Computed values

[GFN1-xTB (tight binding)] tetragonal PbSi9 [#82] (remark: doubtful: the gap is so narrow that the bands may be inverted): average electron effective mass = 0.65 m₀